Simulation summary

At the hybrid DFT (HSE06) level, melilite-type Ba2CdGe2O7 shows a calculated smallest direct gap of 4.747 eV.

At the vdW-DF-C09 level, K2InBiI6 in R3, #146 shows a calculated smallest direct gap of 1.376 eV.